Calculated properties

MoSbO5 [C2/c] was studied in r2SCAN+rVV10, where its volumetric mass density equals 5.64 g/cc, its formation energy with respect to competing phases equals 47 meV atom⁻¹ and its cohesion energy equals 5.11 eV atom⁻¹. Within r2SCAN+rVV10, In3AsS4 [P21/m] (no spin) is found to have a volumetric mass density of 4.57 g/cc and a cohesion energy of 3.53 eV atom⁻¹. Ni2Pd7Te [C2/m] was studied in DFT (PBEsol), where its volumetric mass density equals 11.37 g/cc, its formation energy with respect to competing phases equals 60 meV atom⁻¹ and its D(EF) equals 1.22 per eV per atom. Within r2SCAN+rVV10, NiZnP [Pnma] is found to have a volumetric mass density of 6.70 g/cc, a cohesion energy of 3.67 eV atom⁻¹ and a D(EF) of 0.399 per eV per atom. Within r2SCAN meta-GGA, LaSc2Ge3 [P21/c] is found to have a volumetric mass density of 5.63 g/cc, a formation energy with respect to competing phases of 78 meV atom⁻¹, a cohesion energy of 4.78 eV atom⁻¹ and a D(EF) of 0.53 per eV per atom. delafossite LaCuO2 [R-3m] was studied in r2SCAN+U+rVV10, where its volumetric mass density equals 5.42 g/cc. Ba2SmMgN3 [C2/m] was studied in r2SCAN+rVV10, where its volumetric mass density equals 5.56 g/cc and its formation energy with respect to competing phases equals 72 meV atom⁻¹. Sr3Pm3TlSnN2 [R-3m] was studied in r2SCAN+rVV10, where its volumetric mass density equals 6.68 g/cc and its D(EF) equals 0.072 per eV per atom. Within r2SCAN+rVV10, Au2WSiTe5 [P-1] is found to have a volumetric mass density of 8.14 g/cc, a formation energy with respect to competing phases of 99 meV atom⁻¹, a cohesion energy of 3.73 eV atom⁻¹ and a D(EF) of 0.35 per eV per atom. Within r2SCAN+rVV10, Bi2IrSe5 [P-1] is found to have a volumetric mass density of 8.28 g/cc, a formation energy with respect to competing phases of 129 meV atom⁻¹, a cohesion energy of 3.58 eV atom⁻¹ and a D(EF) of 0.04 per eV per atom. Within r2SCAN+rVV10, defect chalcopyrite cadmium gallium selenide is found to have a volumetric mass density of 5.28 g/cc, a formation energy with respect to competing phases of -18 meV atom⁻¹ and a cohesion energy of 3.33 eV atom⁻¹. As measured, it has a density of 5.32 g/cm³ (defect chalcopyrite). Ir2MoO7 [P2_1/c] was studied in r2SCAN+rVV10, where its volumetric mass density equals 8.91 g/cc, its formation energy with respect to competing phases equals 37 meV atom⁻¹, its cohesion energy equals 5.51 eV atom⁻¹ and its D(EF) equals 0.37 per eV per atom.